Calculations on AlHg2AgTe4 (space group I-42m) with r2SCAN with spin-orbit coupling yield a r²SCAN bandgap Eg with SOC of 0.35 eV.

With r2SCAN with spin-orbit coupling, we obtain for InHg2AgTe4 (space group I-42m) a r²SCAN bandgap Eg with SOC of 0.00 eV.

With r2SCAN with spin-orbit coupling, we obtain for SnIn2Te (space group I-42d) a r²SCAN bandgap Eg with SOC of 0.13 eV.